Computed values

According to RPBE on rescaled r2SCAN geometries, F at an interstitial site in TiAl (titanium aluminide) (P4/mmm) (ground-state configuration, F adjacent to 1 Al and 4 Ti, for HF reacting to give dissolved F and free H2) (remark: not checked against measurements; run without spin, though r2SCAN would give the crystal moments) has a heat of solution without zero-point correction of 1.25 eV and an impurity solution energy after r2SCAN zero-point correction of 1.21 eV.